DFT results

crystal	space group	case	functional	remark	isotropic ²⁹Si hyperfine coupling a [MHz]	axial ²⁹Si hyperfine coupling b (A∥ = a + 2b) [MHz]
4H-SiC	-	boron–magnesium defect pair (B_C–Mg_Si), 4H polytype, charge -2, spin 1/2, on the quasi-cubic site of C and the quasi-cubic site of Si, about C3v symmetry, nucleus: Si with 4 C at 1.89 to 1.91 Å, 2.89 Å from the atom with the most spin	PBEsol on HSE06 geometries	the isotropic part lacks core polarization	-19.8	-0.38
diamond cubic Si	Fd-3m	Au on Si's site next to Ga on Si's site, charge 0, spin 1, about C3v symmetry, nucleus: Si with 4 Si at 2.35 to 2.36 Å, 5.94 Å from the atom with the most spin, mean of 6 alike	PBEsol on HSE06 geometries	the ground state is unsure; the isotropic part lacks core polarization	-9.33	-2.07